isolated neutral Sc–Xe atom pair, lowest potential curve found, separated-atom asymptote set to zero; scalar-relativistic MP2 (remark: not checked against measurements); interaction energy at a separation of 1.5 Å: 33.24 eV; interaction energy at a separation of 1.6 Å: 23.98 eV; interaction energy at a separation of 1.8 Å: 12.23 eV; interaction energy at a separation of 2 Å: 6.421 eV; interaction energy at a separation of 2.2 Å: 3.316 eV; interaction energy at a separation of 2.4 Å: 1.746 eV
amorphous mixed oxide of indium, gallium and zinc in the atomic proportions 2:1:1, In atom (bonded to 6 O; 3.88 Å from the defect) at interstitial H (charge -1; as a hydroxyl; nearest metals Zn at 2.5 Å, Zn at 2.6 Å, Ga at 2.7 Å, In at 2.8 Å and Ga at 3.0 Å); HSE06 on r2SCAN geometries (remark: such values missed their lab check, which had only other elements; a learned potential made the glass; the structure isn't a minimum in HSE06; metals trap two of the electrons, and in HSE06 such forms are almost never as stable as charge +1; includes a lasting rearrangement of the glass); ¹¹⁵In nuclear quadrupole coupling constant (C_Q): -336 MHz
hydroxylated (-111) surface of monoclinic ZrO2, bearing 4.5 bridging OH groups per square nanometre, reaction O-H* + (O)2Zr(C5H5)(NMe2)* → (O)3Zr(C5H5)* + HNMe2 (later ligand exchange; following O-H* + ZrCp(NMe2)3 → O-Zr(C5H5)(NMe2)2* + HNMe2 and then O-H* + O-Zr(C5H5)(NMe2)2* → (O)2Zr(C5H5)(NMe2)* + HNMe2; the grafted Zr is bonded to three O of the surface), surface cell area 1.33 nm²; transition-state theory on r2SCAN+rVV10 (remark: this method missed its lab check on barriers; the products lie above the transition state); log10 of the rate constant in s⁻¹ at 100 °C: -0.6; log10 of the rate constant in s⁻¹ at 200 °C: 2.2; log10 of the rate constant in s⁻¹ at 300 °C: 4.1; log10 of the rate constant in s⁻¹ at 400 °C: 5.4
non-crystalline Ga-Zn oxide of metal composition Ga:Zn = 5:1, O atom (bonded to 3 Ga; 3.17 Å from the defect) at an O vacancy holding one H (charge -1; as H on metal; the missing O was bonded to 2 Ga and 2 Zn; nearest metals Ga at 1.4 Å, Ga at 1.7 Å, Ga at 2.1 Å, Ga at 3.0 Å and Ga at 3.6 Å); HSE06 on r2SCAN geometries (remark: such values missed their lab check; a learned potential made the glass; metals trap two of the electrons, and in HSE06 such forms are almost never as stable as charge +1); C_Q(¹⁷O): 5.78 MHz
unmodified ruthenium (0001), ordered monolayer of the thiol C11H24OS (R-SH → RS* + ½ H2, R = 11-hydroxyundecyl), 4.54 molecules/nm², 2 per cell; optB88-vdW on rev-vdW-DF2 geometries (remark: not checked against measurements; noisy by about 0.05 eV); work function of the bare surface: 5.32 eV
Ti-doped Pbcn Hf0.5Zr0.5O2 (9.38 cat.% Ti), fully relaxed Zr15Hf14Ti3O64 supercell, one special quasi-random structure; r2SCAN+rVV10; average volume per cation: 35.89 Å^3
4H-silicon carbide, boron–oxygen complex (B_{C}–O_{C}), 4H polytype, charge -1, C1 symmetry, atom: the defect's O, with 2 Si as neighbours; DFT (r2SCAN); largest wavenumber from the one-atom partial Hessian (rest of the lattice frozen): 838 cm^-1; single-atom vibrational frequency along the axis of intermediate stiffness with all other atoms frozen: 406 cm^-1; ν̃_E (softest axis, all other atoms fixed): 325 cm^-1
Al-doped Ge (Fd-3m, 3.4×10²⁰ cm⁻³, 0.781 at.% substitutional Al), neutral dopants on a regular lattice, r2SCAN cell of the dopant-free crystal, SOC off, L valley used for the CBM; TASK on r2SCAN geometries (remark: the same calculation in HSE06 missed its lab check); optical bandgap increase of the undoped host with as many holes in a homogeneous neutralizing background: 0.454 eV; m*h,opt of the undoped host at matched carrier density with jellium compensation: 0.250 m₀; unscreened plasma energy of the pristine host with as many holes and a uniform compensating background charge: 1.37 eV